First-principles data

## (0001) slab in vacuum with 7 cation layers cleaved from bulk wurtzite AlN (space group P6_3mc), 2×2 cell, with 3 × (OH⁻ added on the positive face and H⁺ added on the negative face), doped with 1 Ga for Al per 33 Å² cell, dopants in the outermost cation layer at the polarization's positive face
r²SCAN+rVV10 results
remark: not checked against measurements; sensitive to the arrangement of H; the k-mesh can miss a band edge
ionization energy I at the face with positive polarization charge: 5.26 eV
VBM depth below the vacuum level of the negative polar face: 3.37 eV
depth of the conduction band minimum below the vacuum level of the positive polar face: 2.69 eV
electron affinity (EA) on the face with negative polarisation charge: 0.79 eV
calculated energy gap (counting any surface states): 2.58 eV

## reaction MoI4(g) + Si2H6(g) → Mo(SiH3)I3(g) + SiH3I(g)
ωB97M-V//ωB97X-D3(BJ) results
remark: not checked against measurements
reaction enthalpy ΔH_r (298 K): 12.3 kJ/mol
Gibbs free energy of reaction at 100 °C and 1 bar: 6.1 kJ/mol
Gibbs free energy of reaction at 200 °C and 1 bar: 4.2 kJ/mol
Gibbs free energy of reaction at 300 °C and 1 bar: 2.4 kJ/mol
Gibbs free energy of reaction at 400 °C and 1 bar: 0.5 kJ/mol

## N diffusion along the Σ19 (116)[1-10] symmetric tilt grain boundary in bcc Mo
RPBE results
remark: the same calculation in r2SCAN missed its lab check
E_seg relative to the most stable bulk Mo site (negative = bound): -1.88 eV

## H2O2* → OOH* + H* on Ir(111) already carrying 7.8 × 10¹⁴ Cl adatoms/cm², 1.03 nm² cell
harmonic transition-state theory on RPBE//rev-vdW-DF2 results
remark: the layer rearranges into a higher form than its reference, and a lower one may exist; the search may have missed a lower arrangement of the layer; may be too fast, as any rise to the separated fragments isn't counted; a reactant or product has no intact minimum
base-10 logarithm of the reaction probability per incident gas molecule at 300 °C, if not blocked by the layer: -14.9

## zinc-blende GeSi, Sn_Ge–F_i center, an ordered alloy, charge +1, C1 but nearly Cs symmetry, local vibrational mode: the 3rd highest of 5 found about its light atoms, mostly of atoms other than the defect's F
r²SCAN results
remark: the defect has a further local mode, which wasn't calculated
²⁸Si→³⁰Si isotope shift of the harmonic frequency for one Si atom 1.68 Å from the defect's F: -5.4 cm-1

## h-BN (P6_3/mmc, no. 194), Mg_B, at the measured lattice, charge 0, spin 1/2, about C1 symmetry, nucleus: N with 3 B at 1.44 to 1.45 Å, 2.4 Å from the atom with the most spin, mean of 2 alike
DD-PBE0 on HSE06 geometries results
remark: the sign means little, as η is near 1
¹⁴N NQCC: -0.24 MHz

## Si(100)-(2×1) with Cl-saturated dimers (1 Cl on each dimer Si), recoil ejection of Si from the surface, kick along the outward normal to the Si atom, which has 4 Si-Si bonds to the surface and lies 3.15 Å below the highest atom, 1.18 nm² cell at 0 K
r²SCAN results
remark: on a coarse k-mesh that may miss the band edges
calculated bandgap (E_g) of the slab model before recoil momentum is imparted: 1.54 eV

## wet-etch acid hydrolysis of the Si-O bond of Si(CF3)(OH)2-OSiH3 by H3O⁺ in water (cluster model of a low-κ film or silane monolayer), 3 further explicit waters, etchant at 1 mol/L, associative path
r²SCAN-D4/SMD//B3LYP-D4 results
remark: this method missed its lab check; probably too high, as the hydronium must stay beside the bond
ΔG(separated reactants → reactant complex) at 25 °C: 30.1 kJ/mol
Gibbs free energy of the first transition state (Si-O bond formation) relative to the separated reactants at 25 °C: 57.8 kJ/mol
ΔG(INT1, adduct) at 25 °C relative to separated reactants: 51.8 kJ/mol
G(TS2) − G(separated reactants) for H transfer at 25 °C: 67.3 kJ/mol
relative Gibbs energy of the adduct INT2 (25 °C, separated reactants as zero): 75.7 kJ/mol
ΔG‡ for Si-O cleavage with H transfer via TS3 measured from the separated reactants at 25 °C: 80.0 kJ/mol

## the gas-phase protolysis Ni(CH2CHCH2)Cp + CH3C(O)OH → Ni(CH2CHCH2)(CH3C(O)O) + CpH
PBE0-D3(BJ)//ωB97X-D3(BJ) results
remark: the same calculation in ωB97M-V missed its lab check on transition metals' reaction enthalpies
reaction enthalpy ΔH_r (298 K): 30.3 kJ/mol

## a-InGaZnO (In:Ga:Zn = 1:4:1), O atom (bonded to 2 In and 1 Ga; to 2 In, 1 Ga and 1 Zn without the defect; 2.88 Å from the defect) at interstitial H (charge -1; as a hydroxyl; nearest metals Ga at 2.5 Å, Ga at 2.5 Å, Ga at 2.7 Å, Ga at 2.9 Å and Zn at 2.9 Å)
r²SCAN results
remark: not checked against measurements; a learned potential made the glass; metals trap two of the electrons, and in HSE06 such forms are almost never as stable as charge +1; includes a lasting rearrangement of the glass; without the cell's charged background, about 0.2 eV higher per unit of positive charge; with the core hole its sign may differ
ΔE_B(O 1s, initial state) with respect to the pristine-film O average: -0.85 eV
initial-state contribution to the O 1s binding energy shift, referenced to the same atom with no defect present: -0.68 eV

## TS of the protolysis SiH3N(CH3)2(g) + CH3SH(g) → SiH3SCH3(g) + HN(CH3)2(g), singlet path
ωB97X-D3(BJ) results
absolute frequency of the imaginary mode: 558 cm-1
Hirshfeld partial charge summed over the first reactant's atoms: 0.28 e

## wurtzite AlN with C on 4.17% of the anion sites and O on 4.17% of the anion sites, stress-free, Al48C2N44O2 cell, uniform polarization reversal through the layered hexagonal structure
DFT-LDA results
remark: not checked against measurements
polarization switching barrier: 174.7 meV per formula unit
ΔE between final and initial polarization states, E_final − E_initial, with dopants kept on their original sites: 0.0 meV per formula unit
P_s along c (ΔP/2): 134.7 μC/cm²